formula & case & theory & remark & O 1s binding energy relative to the average for oxygen in the defect-free film [eV] \\
\hline
amorphous-phase InGaZnO$_{4}$ & O atom (neighbours Ga at 1.82 Å (which has 4 O), Zn at 1.91 Å (4 O), In at 2.27 Å (6 O); 1.47 Å from the defect) at an O vacancy (charge +2; the missing O was bonded to 1 In and 2 Ga; nearest metals Ga at 1.9 Å, Ga at 2.2 Å, In at 2.3 Å, Zn at 2.8 Å and Zn at 2.9 Å) & LAK ΔSCF on r2SCAN geometries & not checked against measurements; a learned potential made the glass; without the cell's charged background, about 0.2 eV higher per unit of positive charge & 0.42 \\